Simulation summary

Crystal	Symmetry	Method	Remark	Bulk modulus [GPa]
As3Ga5InSb3	Cm, No. 8	SevenNet-l3i5 (machine-learned potential)	-	43
MgZnO2	P4/mmm	PET-OMat-S (machine-learned potential)	-	153
Sb3AsP4	P1	PET-MAD-S 1.6+D3(BJ) (machine-learned potential)	doubtful: it relaxed to a cell whose proportions differ from the given one's by over 8%	27
HfN2Zr	P4/mmm, No. 123	DFT (PBEsol)	-	281
CsKBr2	R-3m	PET-MAD-S 1.6+D3(BJ) (machine-learned potential)	-	14
Al4As3P	Pmm2, No. 25	DFT (PBE)	-	71
Ga2AlPAs2	Imm2	DFT (PBEsol)	-	76
cubic zirconium oxysulfide	-	MACE-MPA-0 (machine-learned potential)	-	140